| compound | space group | theory | result | experimental value |
|---|---|---|---|---|
| rock-salt RbBr | Fm-3m | PBE0@PBE | calculated direct band gap 6.166 eV | band gap 7.4 eV (rocksalt) |
| TaWSi4 | #65 | DFT-r2SCAN | V/N 13.9 Å³/atom | - |